{"compound": "Sr3Tb2Si3O12", "space_group": "Pnma, No. 62", "method": "r²SCAN", "remark": "4f moments left out", "total magnetic moment per atom [μB per atom]": 0.00}
{"compound": "CsSmO2", "space_group": "P6_3/mmc, No. 194", "method": "GGA-PBE", "remark": "4f moments left out", "total magnetic moment per atom [μB per atom]": 0.00}